| Crystal | Case | Theory | Remark | Result |
|---|---|---|---|---|
| O/W(110) at a coverage of 4.7 atoms/nm² | recoil ejection of WO2 from the surface, 14.04 eV outward recoil normal to the surface applied to all of WO2 including shared ligands, one trajectory, 10 W-W and 4 O-W bonds to the surface, W 1.15 Å below the highest atom, A = 0.85 nm², T = 0 K, fragment tracked as kicked atoms plus retained ligands, lost pieces excluded | r2SCAN molecular dynamics | - | spin moment integrated in the departing fragment's atomic spheres at 197.74 fs 4.43 μB; spin moment integrated in the departing fragment's atomic spheres at 239.72 fs 4.52 μB; spin moment integrated in the departing fragment's atomic spheres at 308.58 fs 4.54 μB |
| fluorinated monoclinic HfO2(-111), with 18.3 F per nm² | recoil ejection of HfF5 from the surface, kick along the outward normal to the group HfF5 as a whole with ligands that it shared with its neighbours, which has 3 Hf-O and 7 F-Hf bonds to the surface and whose Hf lies 1.78 Å below the highest atom, 1.31 nm² cell at 0 K, one trajectory after a recoil of 11.4 eV, the departing fragment being the kicked atoms with any ligands that hung on them, less any that have broken away | r2SCAN molecular dynamics | may be off, as the trajectory didn't conserve energy well | spin moment integrated in the departing fragment's atomic spheres at 20.04 fs 0.00 μB; spin moment integrated in the departing fragment's atomic spheres at 44.04 fs 0.00 μB; spin moment integrated in the departing fragment's atomic spheres at 74.04 fs 0.00 μB; spin moment integrated in the departing fragment's atomic spheres at 109.49 fs 0.00 μB; spin moment integrated in the departing fragment's atomic spheres at 157.51 fs 0.00 μB; spin moment integrated in the departing fragment's atomic spheres at 214.01 fs 0.00 μB |